DFT results

optPBE-vdW run on ZnHgBi₂As₂ (space group Pm, No. 6) finished: density of states within about 0.2 eV of the Fermi level = 0.341 states/eV per atom
DFT-PBEsol run on Ag₂PbCdCl₆ (space group R3, No. 146) (remark: doubtful) finished: electron effective mass = 1.66 electron masses
DFT-PBEsol run on Ge₆SSe₃Te₂ (space group Pmm2, No. 25) (remark: without LO-TO splitting) finished: highest zone-center phonon = 229 cm⁻¹
DFT-HSE06 run on ThCr2Si2-type SrRh₂As₂ finished: density of states within about 0.2 eV of the Fermi level = 0.364 states/eV per atom
DFT-PBEsol run on NbNi2Si2 (space group I4/mmm) finished: density of states within about 0.2 eV of the Fermi level = 0.600 states/eV per atom, shear modulus (Hill average) = 87.20 GPa, Young's modulus (Hill average) = 229.7 GPa, elastic constant C11 = 284.4 GPa, elastic constant C12 = 165.2 GPa, elastic constant C13 = 163.8 GPa
rev-vdW-DF2 run on Cs₂ZrBr₅I (space group I4mm, No. 107) finished: theoretical smallest direct gap = 2.158 eV
MACE-MPA-0 (machine-learned potential) run on SrLaIr (space group Cmcm, No. 63) (remark: without LO-TO splitting) finished: highest zone-center phonon = 128 cm⁻¹
r²SCAN+rVV10 run on B1 cadmium monoxide finished: highest zone-centre vibration of the computed cell = 404.4 cm⁻¹